DFT results

hexagonal Ba2AgAuSb2 (#187), point defect Ag_Ba^0, 24-atom cell, from the pure elements by AM05 (remark: doubtful: it includes the strain energy of another functional's geometry) => defect formation enthalpy ΔHf 4.11 eV
ZrPdCuIn (F-43m) by PBEsol => calculated bandgap energy 0.00 eV
hexagonal Sc4As3Te (#194), point defect Pb_As (site 1 of 2), 1 in 18 by r2SCAN => lattice parameter along the a axis 3.957 Å, unit-cell edge length c 25.86 Å, mean distance between the dopant and its 6 nearest neighbours 2.868 Å, volumetric strain based on volume per atom 1.214 %
monoclinic ordered Zr0.5Ti0.5Se2 (#10), point defect W_Ti, 1 in 4 by MACE-MPA-0 (machine-learned potential) (remark: doubtful: it includes the strain energy of another functional's geometry) => substitution energy 2.57 eV
tetragonal BaSr2AlO (#123) by PBEsol => density of states within about 0.4 eV of the Fermi energy 0.679 states/eV per atom, Voigt–Reuss–Hill shear modulus 23.90 GPa, aggregate Young's modulus Y (VRH) 59.91 GPa, Γ-point frequency of the computational cell's topmost phonon branch 216.9 1/cm, ν (Hill average) 0.254, speed of sound (longitudinal, polycrystalline) 4.149 km s⁻¹
orthorhombic Cs4Ca2Cl4IBr3 (#38) by PBEsol => ΔHf -2.15 eV per atom
Mg2LaZn2 (I4/mmm), (100) surface, 8.6 Å film by r2SCAN+SOC => WF 3.32 eV
orthorhombic Cs3AuGe4 (#59), (100) surface, 17.8 Å film by HISS => calculated direct gap Eg,dir 0.855 eV
tetragonal Pd4Ni (#139), (001) surface, 9.3 Å film by r2SCAN => WF 5.07 eV
tetragonal NbNi2Al (#123) by LDA => density of states within about 0.2 eV of the Fermi energy 0.697 states/eV per atom, average Fermi velocity 4.256 10⁵ m/s
ZrGe2N4 (R3m), Fe substituting for Ge (3-fold site), 1 in 8 by HSE06 (remark: doubtful: it includes the strain energy of another functional's geometry) => substitution energy 1.47 eV
In2S2Se (R-3m), sheet, 2 layers by r2SCAN+D3(BJ) (remark: doubtful: the cells may differ in a second way, such as a distortion that only some of them made, so their differences needn't come from the stated change) => CBM depth below vacuum 5.56 eV
cubic Sr2AgBi (#225), (110) surface, 8.4 Å film by TM => WF 3.01 eV
PtPdTe4, (110) thin film, about 12 Å thick (on the ordered crystal's own axes) by PBEsol => calculated bandgap energy 0.00 eV
K2VBr6 (C2/m), (001) surface, 11.8 Å film by vdW-DF2 => ionization potential 5.69 eV
rhombohedral BiGaO3 (#148) by HSE06 (remark: doubtful: it relaxed to a cell whose proportions differ from the given one's by over 8%) => calculated direct gap Eg,dir 4.681 eV
trigonal FeCoNi3 (#156), point defect Ga_Ni (site 6 of 6), 16.7% Ga by r2SCAN => density of states within about 0.4 eV of the Fermi energy 0.901 states/eV per atom, spin polarization near the Fermi level -66.04 %, net spin magnetic moment per cell 12.08 μB, max. atomic spin moment ms 2.811 μB
rhombohedral Y8C3NS4 (#166), point defect P_S (site 2 of 2), 1 in 8 by PBEsol => substitution energy 1.79 eV
monoclinic In4Ga4P3As5 (#6), point defect Si_As (site 3 of 5), 1 in 10 by SCAN+rVV10 => calculated maximum bandgap in the neighbourhood of the Fermi energy 0.292 eV, calculated E_LUMO − E_HOMO 0.000 eV
trigonal HfSn3S6Se2 (#156), point defect Sn_i^0, 36-atom cell by r2SCAN50 (remark: doubtful) => net spin magnetic moment per cell 0.500 μB, max. atomic spin moment ms 0.056 μB
tetragonal PbClI (#129), (100) surface, 14.2 Å film by WC => calculated direct gap Eg,dir 2.571 eV
4H-zinc sulfide, point defect I_S (site 2 of 2), 1 in 16 by r2SCAN => lattice parameter along the a axis 3.842 Å, unit-cell edge length c 12.65 Å
rhombohedral Ba2AuO2Br (#166), point defect S_Br, 1 in 4 by r2SCAN => net spin magnetic moment per cell 1 μB, max. atomic spin moment ms 0.197 μB
monoclinic Ga5Al2As5Sb2 (#8), point defect V_Sb^0 (next to 3 Al and 1 Ga), 42-atom cell, from the pure elements by PBEsol+D3 (remark: doubtful: it includes the strain energy of another functional's geometry) => defect formation enthalpy ΔHf 2.55 eV
tetragonal La9Ga4 (#87), (001) surface, 7.6 Å film by optB88-vdW => WF 3.14 eV
1T-NbSe2 (P-3m1) by HSEsol => density of states within about 0.4 eV of the Fermi energy 0.461 states/eV per atom
triclinic Ga3AlN2Sb2 (#1), point defect V_Ga^0 (site 1 of 6), 32-atom cell, from the pure elements by r2SCAN+SOC (remark: doubtful: it includes the strain energy of another functional's geometry) => defect formation enthalpy ΔHf 0.80 eV
trigonal InGa3N2As2 (#156), (11-20) surface, 9.1 Å film by HSE03 => ionization potential 4.74 eV
2H-molybdenum disulfide, point defect Zn_Mo, 1 in 18 by vdW-DF2 (remark: doubtful: it includes the strain energy of another functional's geometry) => substitution energy 4.53 eV
monoclinic Sr5Ca2 (#12) by rev-vdW-DF2 => density of states within about 0.2 eV of the Fermi energy 1.269 states/eV per atom
orthorhombic Pd3Ge (#62), (010) surface, 7.8 Å film by r2SCAN => WF 4.36 eV
L12 NbRu3 (Pm-3m), Zr substituting for Nb, 25% Zr by TASK => density of states within about 0.4 eV of the Fermi energy 1.008 states/eV per atom